Calculated properties

## TaC [Fm-3m], free-standing 0.64 nm thick (111) film, 5 atomic layers, both faces Ta-terminated, 300 K, current along [10-1], by projection on atomic spheres
r2SCAN results
layer-resolved ballistic conductance fraction (layer 1 from the top, Ta plane): 36.5 %
layer-resolved ballistic conductance fraction (layer 2 from the top, C plane): 3.6 %
layer-resolved ballistic conductance fraction (layer 3 from the top, Ta plane): 19.8 %

## layered hexagonal (held flat) ZnO with Cd on 25% of the cation sites, clamped to the wurtzite phase's (0001) plane at 0% biaxial strain, one quasi-random Zn36Cd12O48 cell
HSE06 on r²SCAN+rVV10 geometries results
remark: not checked against measurements
E_VBM − E_VBM(wurtzite film), aligned at the anions: 0.02 eV
conduction-band minimum (CBM) position vs. that of the WZ film, with energies lined up at the anions: 0.36 eV

## Hf0.5Zr0.5O2 in the tetragonal P42/nmc phase with 1.56% anion-site C substitution and compensating vacancies on 1.56% of the O sites, stress-free, one quasi-random Hf16Zr16CO62 cell
PBEsol results
remark: the same calculation in r2SCAN+rVV10 missed its lab check
energy above the polar orthorhombic phase (Pca2_1): 23.6 meV per formula unit

## stack of 6 WS2 monolayers in AbA BcB CaC BcB AbA BcB order, sites lettered from the bottom, anions in capitals
optB86b-vdW results
remark: not checked against measurements
difference in mean electrostatic potential at the atomic sites (layer 2 minus layer 1, counted from the bottom): -49.6 mV
difference in mean electrostatic potential at the atomic sites (layer 3 minus layer 2, counted from the bottom): -56.7 mV
difference in mean electrostatic potential at the atomic sites (layer 4 minus layer 3, counted from the bottom): 56.9 mV
difference in mean electrostatic potential at the atomic sites (layer 5 minus layer 4, counted from the bottom): 57.1 mV
difference in mean electrostatic potential at the atomic sites (layer 6 minus layer 5, counted from the bottom): -63.9 mV

## SiH2Br2(ads) → SiHBr2(ads) + H(ads) on tetragonal MoSi2(110) (Mo/Si termination)
r²SCAN+rVV10//rev-vdW-DF2 results
remark: the same calculation in rev-vdW-DF2 missed its lab check; it probably has a faster way to split; no saddle was found on the path
E_max(proposed path) − E(adsorbed reactant): 0.00 eV
maximum energy along the proposed reaction path, relative to the gas-phase reactant: -2.05 eV

## Co(0001) (clean surface), Cl atom (bonded to 3 Co of the surface; one of 4 alike) of reacted GeCl4 (split into Ge (on Co) and 4 × Cl (on Co)), coverage 1.19 per nm²
RPBE ΔSCF on r²SCAN+rVV10 geometries results
remark: its lab check passed, but had no case like this; other products may be lower
binding energy of the Cl 2p3/2 photoemission line (zero at the Fermi level, calibrated using one measured line): 198.64 eV

## Ti3SiC2 [No. 194], Ga substituting for C
r2SCAN results
QTAIM atomic charge q(Ga): -1.07 e
local magnetic moment on Ga: 0 Bohr magnetons
trace of the relaxation volume tensor: 14.1 Å^3
minimum Ga-Ti distance: 2.31 Å

## HfO2:Y (Pca2₁, Y on 6.25% of cation sites, 1.56% of O sites vacant for charge balance), dopants filling adjacent (010) cation planes in turn, stress-free, Hf30Y2O63 cell
HSE06 results
remark: not checked against measurements
a lattice parameter: 5.260 Å
cell length b: 5.050 Å
lattice constant c: 5.088 Å

## rs-CaO (16-f.u. supercell, 1 Ca replaced with Sr), stress-free, space group Im-3m, pseudocubic axes a ≤ b ≤ c
LDA results
remark: the same calculation in PBEsol on the r2SCAN+rVV10 structure missed its lab check
ε∞ along a: 3.89
high-frequency relative permittivity ε∞ in the b direction: 3.89
clamped-ion dielectric constant in the c direction: 3.89

## SiC [No. 216], Si-site Cr at the Si core of the 90° Lomer dislocation, Burgers vector 1/2⟨110⟩, line along ⟨110⟩, glide plane (001), core structure: 5/7 ring, one defect per 12.3 Å of line
HSE06 on r²SCAN geometries results
remark: not checked against measurements; the crystal between the cell's cores is strongly sheared
stable q (core site, EF − EV = Eg/2): 0.00 e
thermodynamically stable defect charge state in bulk, midgap Fermi level: 0.00 e
charge transition level ε(0/-1) at the dislocation core, relative to the bulk VBM: 1.53 eV
charge transition level ε(+1/0) in the bulk, relative to the VBM: 0.12 eV

## subsurface interstitial F under the Si-terminated PtSi(011) surface, axes b < a < c, the most weakly bound atom of an adsorbed layer of 5.1 F atoms/nm² (4 per cell), with the others left on the surface, most stable site up to 2.37 Å deep
BEEF-vdW on rescaled rev-vdW-DF2 geometries results
remark: the same calculation in rev-vdW-DF2 missed its lab check on pure metals
energy relative to adsorbed F: 3.26 eV

## reactant complex (RC) for the ligand-exchange reaction SiHCl2CH3 + Al(CH3)3 → SiHCl(CH3)2 + Al(CH3)2Cl in the gas phase, singlet
ωB97M-V//ωB97X-D3(BJ) results
remark: not checked against measurements
298 K enthalpy referenced to the isolated reactants: -27.4 kJ/mol

## alpha-Al2O3, complex formed by Ga substituting for Al and Ga substituting for Al, charge +1, spin 1/2, about C1 symmetry, nucleus: Al with 6 O at 1.85 to 1.97 Å, 3.31 Å from the atom with the most spin
PBEsol on HSE06 geometries results
remark: the sign means little, as η is near 1
quadrupole coupling constant CQ(²⁷Al): 1.72 MHz

## wurtzite GaN, complex formed by In substituting for Ga and Mn substituting for Ga, charge +1, spin 3/2, about C1 symmetry, nucleus: Ga with 4 N at 1.93 to 2.00 Å, 3.15 Å from the atom with the most spin
r²SCAN on HSE06 geometries results
remark: the isotropic part lacks core polarization; in a test radical the isotropic part was over 25% off the all-electron value
⁶⁹Ga isotropic hyperfine coupling: 23.1 MHz
b(⁶⁹Ga) (axial hf term, A∥ = a + 2b): 1.16 MHz

## RuSi [No. 221], Co diffusing by the vacancy mechanism, on Si's site, paired with a vacancy of Si
r2SCAN results
remark: not checked against measurements; a structure wasn't relaxed in its final electronic state; activation energies built on it missed their lab check
3D migration barrier: 2.83 eV
E_saddle,max (solute hops) − E_min (solute–vacancy pair): 2.83 eV

## Al2Pt [No. 225], off-center O on the Pt site
RPBE results
remark: not checked against measurements; a lower pair with a displaced host atom isn't counted
formation energy relative to the most stable O site in the extreme Pt-rich limit, where a native defect has zero formation energy: 0.43 eV

## a-Ga-Zn-O (cation ratio Ga:Zn = 1:1), Ga atom (bonded to 4 O; 3.86 Å from the defect) at an O vacancy (charge +2; the missing O was bonded to 1 Ga and 3 Zn; nearest metals Ga at 2.1 Å, Zn at 2.7 Å, Zn at 2.8 Å, Zn at 2.9 Å and Ga at 3.2 Å)
LAK on r²SCAN geometries results
remark: such values missed their lab check; a learned potential made the glass; includes a lasting rearrangement of the glass
⁷¹Ga QCC (C_Q): -12.7 MHz

## monoclinic HfO2 [No. 14], complex formed by La substituting for Hf and Ta substituting for Hf, charge 0, atom: Ta with 7 O at 1.93 to 2.24 Å, part of the defect
PBEsol ΔSCF on r²SCAN geometries results
remark: such values missed their lab check, which had only other elements; the frozen core may make Ta's shifts 10 to 20% too large
Ta 4f core-level binding energy shift relative to substitutional Ta on the Hf site in charge state +1: -0.36 eV

## cubic Sc2O3, complex formed by Al substituting for Sc and a Sc vacancy defect, in its lowest form at each charge
HSE06 results
remark: the supercell may bias an open shell's anisotropy; not checked against measurements
(dE_f/dε_∥)_min over orientations, (001) biaxial strain, tension positive, q = 0: 35 meV/%
biaxial strain coefficient of the defect formation energy ((001) plane, tensile positive), highest value over all orientations, charge state 0: 74 meV/%
lowest slope of formation energy vs. tensile strain among defect orientations, uniaxial stress along [110], charge 0: -25 meV/%
strain sensitivity of the defect formation energy under [110] uniaxial tensile stress, signed maximum over orientations (q = 0): 82 meV/%

## ordered Hf0.5Zr0.5O2 [No. 7], complex formed by La substituting for Hf and N substituting for O, polar orthorhombic phase, Hf and Zr in alternate (001) planes, charge 0, on the O site with 2 Hf at 2.12 to 2.24 Å and 2 Zr at 2.15 to 2.26 Å, atom: Hf with 6 O at 2.00 to 2.24 Å and 1 N at 2.14 Å, 2.1 Å from the defect
r2SCAN results
net Bader charge on Hf in the ground state: 2.58 e
Δq_Bader(Hf) relative to the pristine bulk: -0.08 e

## c-In2O3, complex formed by Hf substituting for In and a native O interstitial, in its lowest form at each charge
HSE06 results
remark: the pair may not be bound; the supercell may bias an open shell's anisotropy; not checked against measurements
lowest eigenvalue of the elastic dipole tensor in charge state +2, with the Fermi level at the VBM (positive for lattice expansion): 8.2 eV
elastic dipole tensor, middle principal component, q = +2, EF at VBM, positive if the defect expands the lattice: 9.3 eV
largest elastic dipole eigenvalue at charge +2, Fermi energy at the valence-band maximum (positive if the lattice expands): 14.2 eV

## gas-phase ligand exchange between W(CH3)3F3 and Al(CH3)3 to form W(CH3)4F2 and Al(CH3)2F
PW6B95-D3(BJ)//ωB97X-D3(BJ) results
remark: not checked against measurements
reaction enthalpy ΔHr (298 K): -48.9 kJ/mol

## rhombohedral perovskite AlLaO3, complex formed by Hf substituting for Al and Sr substituting for La, in its lowest form at each charge
DD-r²SCAN results
remark: rough, as the host's stress is far from linear; not checked against measurements
relaxation volume at charge +2, Fermi level at the top of the valence band: 17.8 Å^3
Ω_rel for q = +2 with EF at the conduction-band minimum: 15.1 Å^3

## α-cristobalite SiO2(101) with 4.9 single silanols per nm², band of the O-H stretch of weakly hydrogen-bonded OH bonded to Si (the higher in wavenumber of 2 such; 2 modes per cell) at the reacting site before the step O-SiMe3* + ZrCl4 → O-ZrCl3* + SiMe3Cl (earlier: SiMe3(NMe2) binds at O-H and loses NMe2 as HNMe2), 1.6 nm² cell
rev-vdW-DF2 results
remark: such values missed their lab check in r2SCAN+rVV10
ω_harm (intensity-weighted mean): 3608 cm^-1

## amorphous InGaZnO4, O atom (bonded to 1 Ga and 2 Zn; to 1 In, 1 Ga and 2 Zn without the defect; 2.86 Å from the defect) at an O vacancy holding one H (charge -1; as H on metal; the missing O was bonded to 1 In, 1 Ga and 1 Zn; nearest metals Zn at 1.7 Å, In at 1.9 Å, Ga at 2.3 Å, Ga at 2.6 Å and Ga at 3.1 Å)
r2SCAN results
remark: such values missed their lab check; a learned potential made the glass; it may ionize in a larger cell; metals trap two of the electrons, and in HSE06 such forms are almost never as stable as charge +1; the sign means little, as η is near 1
¹⁷O quadrupolar coupling constant C_Q: 4.31 MHz
asymmetry parameter η of the electric field gradient tensor: 0.97

## a-In-Ga-O (cation ratio In:Ga = 1:2), Ga atom (neighbours O at 1.83, 1.89 and 1.90 Å; H at 1.57 Å; nearest metal Ga at 3.12 Å; 1.57 Å from the defect) at interstitial H (charge -1; as H on metal; nearest metals Ga at 1.6 Å, Ga at 2.2 Å, Ga at 2.6 Å, In at 2.8 Å and Ga at 3.1 Å)
r2SCAN results
remark: such values missed their lab check; a learned potential made the glass; usually not the lowest form at this charge
⁷¹Ga QCC (C_Q): 18.6 MHz
asymmetry parameter η of the electric field gradient tensor: 0.12

## TiN(111)/orthorhombic Hf0.5Zr0.5O2/TiN(111) stack, Ti atom (bonded to 5 N at 2.05 to 2.16 Å and 1 O at 2.18 Å; bonded to the added O; 2.4 Å into the electrode from the electrode's outer plane that the polarization points towards) at O on N's site (1.2 Å into the electrode from the electrode's outer plane that the polarization points towards) in a stack
r2SCAN results
remark: one small model of the interface; the stack's own moments are left out
Ti Bader charge (ground state): 1.84 e

## Mo(110) (clean surface), F atom (bonded to Ti) of intact adsorbed TiF4, coverage 0.89 per nm²
r²SCAN ΔSCF on r²SCAN+rVV10 geometries results
remark: its lab check passed, but had no case like this
binding energy of the F 1s photoemission line (zero at the Fermi level, calibrated using one measured line): 684.06 eV

## a-HfO2/ML-WS2, added F atom (bonded to 1 Hf at 1.91 Å; 1.5 Å into the amorphous HfO2 from the interface) at an O dangling bond (backed by one Hf) with F in place of the O (charge 0; 1.5 Å into the amorphous HfO2 from the interface) in a stack
HSE06 on HSE06+D3(BJ) geometries results
remark: one small model of the interface
IAO atomic charge of fluorine in the electronic ground state: -0.50 e

## the aqueous cleavage of the Si-Si bond of Si(OH)3-SiH2BH3⁻ (a cluster model of boron-doped silicon) by water, 3 further explicit waters, in pure water, an alternative to the lowest path found, direct path with no adduct
ωB97M-V/C-PCM//B3LYP-D4 results
remark: this method missed its lab check
Gibbs free energy barrier at 25 °C (largest rise from the reactants or any preceding minimum): 171.6 kJ/mol

## step CO2* → CO* + O* on CO-precovered NiSi(111) (Ni/Si termination, 8.6 CO nm⁻²), 1.16 nm² cell
harmonic transition-state theory on rev-vdW-DF2 results
remark: this method missed its lab check on clean surfaces' barriers; the layer rearranges into a higher form than its reference, and a lower one may exist
log10(k1/s⁻¹), forward step, T = 200 °C: 9.1
log10(k1/s⁻¹), forward step, T = 300 °C: 9.8
log10(k1/s⁻¹), forward step, T = 400 °C: 10.3

## Pca2₁ HfO2:N (3.12% anion-site substitution, 1.56% of O sites vacant for charge compensation), (001) film at 0% biaxial strain, Hf32O61N2 cell, single domain, axis 1 the long one and 3 along the polarization as counted from fluorite
LDA results
remark: not checked against measurements
elastic tensor component C44: 91 GPa
elastic tensor component C55: 96 GPa
elastic tensor component C66: 133 GPa